DFT results

TaS2, neutral sulfur vacancy (V_S) in a sheet, supercell size: 36 atoms
functional: DFT-PBEsol
remark: doubtful
average DOS within approximately ±0.4 eV of the Fermi level: 0.460 states/eV per atom

AlTi4N5 (R-3m)
functional: vdW-DF-cx
average DOS within approximately ±0.4 eV of the Fermi level: 0.317 states/eV per atom

B5N3As2 (R3m), neutral antisite boron on the arsenic sublattice (B_As) (site 2 of 2), supercell size: 40 atoms
functional: AM05
average DOS within approximately ±0.4 eV of the Fermi level: 0.057 states/eV per atom

Al5Zn3 (P2/m), substitutional tin on the zinc site (Sn_Zn) (next to 8 Al and 4 Zn), substitution level 1/12
functional: DFT-PBEsol
remark: doubtful: the k-mesh, or the interpolation on it, may be too coarse
average DOS within approximately ±0.4 eV of the Fermi level: 0.344 states/eV per atom

AlIn3Sb3As (Pmmm)
functional: SCAN
average DOS within approximately ±0.4 eV of the Fermi level: 0.481 states/eV per atom

Sn2Ge2Te5Se3, isolated sheet
functional: DFT (r2SCAN)
average DOS within approximately ±0.4 eV of the Fermi level: 0.391 states/eV per atom
mixing enthalpy ΔH_mix with respect to SnGeSe4 and SnGeTe4 in the same 2D structure: 33.60 meV atom⁻¹

Al8NiCo3Fe4 (Pm-3m)
functional: DFT (r2SCAN)
remark: doubtful
average DOS within approximately ±0.4 eV of the Fermi level: 0.468 states/eV per atom

Hf6O (P-31c), substitutional phosphorus on the oxygen site (P_O), substitution level 1/6
functional: DFT (r2SCAN)
average DOS within approximately ±0.4 eV of the Fermi level: 0.524 states/eV per atom

hexagonal WC (P-6m2), substitutional molybdenum on the tungsten site (Mo_W), 5.56% Mo doping
functional: DFT-PBE
average DOS within approximately ±0.4 eV of the Fermi level: 0.159 states/eV per atom

Al3Ni2Co (P-3m1), substitutional tin on the aluminum site (Sn_Al) (next to 2 Co and 6 Ni), substitution level 1/18
functional: optB88-vdW
average DOS within approximately ±0.4 eV of the Fermi level: 0.570 states/eV per atom

lautite (CuAsS) (Pnma), neutral sulfur vacancy (V_S), supercell size: 24 atoms
functional: DFT-PBEsol
average DOS within approximately ±0.4 eV of the Fermi level: 0.111 states/eV per atom

Zr4C3N (R-3m)
functional: DFT (LDA)
average DOS within approximately ±0.4 eV of the Fermi level: 0.175 states/eV per atom